Task: estimate the DFT-PBEsol result for the band of the O-H stretch of OH bonded to Hf and Si (one mode per cell) at the reacting site after the step O-H* + Hf(OEt)4 → O-Hf(OEt)3* + EtOH on α-cristobalite SiO2(101) with 4.9 single silanols per nm² (1.6 nm² cell) (remark: the product may have lower forms).
Answer: mean internuclear distance r of the bonds taking part in the stretch 0.985 Å